First-principles data

Q: What does HSE06+D3 give for S in C2/c (sheared by +4.5% between the [010] and [001] axes)?
A: The theoretical band-gap energy is 2.91 eV.
As measured, unstrained S (Fddd) has a band gap of 2.65 eV (298 K).

Q: What does HSE06 give for Hg3 Pb3 S2 Se4 in Cm?
A: The theoretical band-gap energy is 1.01 eV.

Task: estimate the PBEsol+DMFT result for Ag1 Nb1 Si2 in P4/nmm.
Answer: theoretical band-gap energy 0.00 eV

Q: What does LDA give for Hg4 Mg2 Pb1 Te7 in R3m?
A: The theoretical band-gap energy is 0.29 eV.

Task: estimate the GW (G₀W₀@HSE06) result for Y3AlTe6 in R-3 (at 1 GPa).
Answer: theoretical band-gap energy 1.24 eV

Q: What does r2SCAN+rVV10 give for NbCoCu4 in F-43m (-3% biaxial strain in the (001) plane)?
A: The theoretical band-gap energy is 0.00 eV.

Q: What does HSE06 give for Co2ZrSi2 in I4/mmm (-1% uniaxial strain along [100])?
A: The theoretical band-gap energy is 0.00 eV.

Q: What does HSE06 give for Ga3Al2AsNP3 in C2221?
A: The theoretical band-gap energy is 1.91 eV.